Computed values

cadmium(II) iodide, ultrathin sheet, ε_biax = -1.5% in plane | PBEsol+D3 | min. optical phonon freq. at Γ (imag. as negative) 58.06 1/cm
Ca2TiSnO6 in P4/mmm | DFT (PBE) | min. optical phonon freq. at Γ (imag. as negative) -171.1 1/cm
SnSi13 in R3 | DFT (PBEsol) | min. optical phonon freq. at Γ (imag. as negative) 108.1 1/cm | mean electronic dielectric constant ε_∞ 14.08 | directionally averaged long-wavelength refractive index 3.752
antiperovskite Sc3InC | PET-MAD-S 1.6 (machine-learned potential) | min. optical phonon freq. at Γ (imag. as negative) 141.8 1/cm
NaAgNb2O6 in R3 | MACE-MPA-0 (machine-learned potential) | min. optical phonon freq. at Γ (imag. as negative) 67.91 1/cm
ZrTiN2 in P-6m2, (0001) plane strained biaxially by -0.75% | DFT (PBEsol) | min. optical phonon freq. at Γ (imag. as negative) 216.4 1/cm
Cs2FBr in R-3m | DFT (PBE) | min. optical phonon freq. at Γ (imag. as negative) 40.23 1/cm | mean electronic dielectric constant ε_∞ 2.493
LiMgAuSn in F-43m | DFT (PBEsol) | min. optical phonon freq. at Γ (imag. as negative) 103.0 1/cm
Al3InGaN5 in R3m | DFT (LDA) | min. optical phonon freq. at Γ (imag. as negative) 101.0 1/cm
wurtzite silicon carbide, -0.5% [11-20] uniaxial strain | EDIP (force field) | min. optical phonon freq. at Γ (imag. as negative) 304.7 1/cm
CaGaGeH in P3m1, -1% biaxial strain in the (0001) plane | DFT (r2SCAN) | min. optical phonon freq. at Γ (imag. as negative) 147.0 1/cm
A-type yttria | DFT (PBE) | min. optical phonon freq. at Γ (imag. as negative) 133.2 1/cm | mean electronic dielectric constant ε_∞ 4.426 | directionally averaged long-wavelength refractive index 2.104 | refractive index difference n_e − n_o -0.049 [expt.: Y2O3 (Ia-3): electronic permittivity = 3.7 (from n squared), refractive index = 1.92 (at 589 nm)]
Cu4GeP10 in R3m | MACE-MPA-0 (machine-learned potential) | min. optical phonon freq. at Γ (imag. as negative) 75.69 1/cm
fluorite-type cobalt disilicide, (001) in-plane biaxial strain of +1.6%, no out-of-plane cell relaxation | rev-vdW-DF2 | min. optical phonon freq. at Γ (imag. as negative) 298.3 1/cm
Cd2SeTe in R3m, (0001) plane strained biaxially by +2.4% | DFT (PBE) | min. optical phonon freq. at Γ (imag. as negative) 32.02 1/cm
hexagonal gadolinia, -4.5% [1-100] uniaxial strain | rigid-ion Morse (force field) | min. optical phonon freq. at Γ (imag. as negative) 82.26 1/cm
rock-salt ZnO in Fm-3m, +3% shear strain between [110] and [001] | DFT (PBE) | min. optical phonon freq. at Γ (imag. as negative) 205.5 1/cm | mean electronic dielectric constant ε_∞ 5.546 | directionally averaged long-wavelength refractive index 2.355 [expt.: unstrained ZnO (2H, P63mc): electronic permittivity = 3.72; unstrained ZnO (P63mc): refractive index = 2.008 (298 K)]
zinc(II) selenide in P4/nmm, (001) plane strained biaxially by +3% | PBEsol+D3(BJ)-ATM | min. optical phonon freq. at Γ (imag. as negative) 71.91 1/cm
FeNi in P4/mmm, on the lattice of FePd | MACE-MPA-0 (machine-learned potential) | min. optical phonon freq. at Γ (imag. as negative) 110.2 1/cm
tetragonal chalcocite (cuprous sulfide), +1% strain along [110], no Poisson relaxation | DFT (r2SCAN) | min. optical phonon freq. at Γ (imag. as negative) 51.91 1/cm
Sr6CN2Se in P4/mmm | DFT (PBEsol) | min. optical phonon freq. at Γ (imag. as negative) -178.5 1/cm
Ga8Se5S3 in P3m1 | PBE+D3(BJ) | min. optical phonon freq. at Γ (imag. as negative) 13.95 1/cm
FeIrP in Amm2 | MACE-MPA-0 (machine-learned potential) | min. optical phonon freq. at Γ (imag. as negative) 73.65 1/cm
Pb3NP in Pm-3m | DFT (PBEsol) | min. optical phonon freq. at Γ (imag. as negative) -220.5 1/cm
Li2PdIn in F-43m | PET-MAD-S 1.6 (machine-learned potential) | min. optical phonon freq. at Γ (imag. as negative) 136.8 1/cm
YBaCuCrO5 in P4mm | CHGNet 0.3.0 (machine-learned potential) | min. optical phonon freq. at Γ (imag. as negative) 64.97 1/cm
TiWAl6 in P4/mmm, (001) plane strained biaxially by -1.6% | EAM (force field) (remark: doubtful: it relaxed to a cell whose proportions differ from the given one's by over 8%) | min. optical phonon freq. at Γ (imag. as negative) 87.77 1/cm
In2GaSb3 in Imm2 | PET-OMAD-S (machine-learned potential) | min. optical phonon freq. at Γ (imag. as negative) 43.70 1/cm
SrCaAsCl in Pmmm | DFT (r2SCAN) | min. optical phonon freq. at Γ (imag. as negative) 50.38 1/cm
SrAl2HfO6 in P4/mmm | SevenNet-l3i5 (machine-learned potential) | min. optical phonon freq. at Γ (imag. as negative) -210.3 1/cm
CsCl-type iron rhodium, (001) plane strained biaxially by -4.5% | DFT (PBEsol) | min. optical phonon freq. at Γ (imag. as negative) 196.5 1/cm
Hg2PbP2 in P-4m2 | DFT (PBE) (remark: doubtful) | min. optical phonon freq. at Γ (imag. as negative) -37.91 1/cm